r²SCAN+rVV10 predicts that Cu2ZnSiSe3S (space group Cm) has a shear modulus of 33 GPa and a modulus of elasticity of 86 GPa.
r²SCAN predicts that SrCaMgTeO6 (space group Pc) has a shear modulus of 79 GPa and a modulus of elasticity of 199 GPa.
r²SCAN+rVV10 gives HgSnF6 (space group R-3) a shear modulus of 12 GPa and a modulus of elasticity of 31 GPa.
r²SCAN+rVV10 gives Cu2Al2Te3Se (space group C2) a shear modulus of 28 GPa and a modulus of elasticity of 73 GPa.
r²SCAN+D4 predicts that TaNbSe (space group P4/nmm) has a shear modulus of 49 GPa and a modulus of elasticity of 121 GPa.
r²SCAN+rVV10 gives HgPt2S3 (space group P-3m1) a shear modulus of 31 GPa and a modulus of elasticity of 82 GPa.
r²SCAN predicts that LaCu3Ni4O12 (space group Im-3) has a shear modulus of 98 GPa and a modulus of elasticity of 255 GPa.
r²SCAN gives NiGaSn (space group I4/mmm) a shear modulus of 53 GPa and a modulus of elasticity of 136 GPa.
r²SCAN predicts that Sr2Pt4SbAs2 (space group I-4m2) has a shear modulus of 20 GPa and a modulus of elasticity of 57 GPa.
r²SCAN+U+rVV10 gives lepidocrocite (FeO(OH)) (space group Cmc21) a shear modulus of 51 GPa and a modulus of elasticity of 132 GPa.
r²SCAN gives TiTa3Si2 (space group Fmm2) a shear modulus of 132 GPa and a modulus of elasticity of 327 GPa.
r²SCAN predicts that PtAu5 (space group C2/m) has a shear modulus of 24 GPa and a modulus of elasticity of 68 GPa.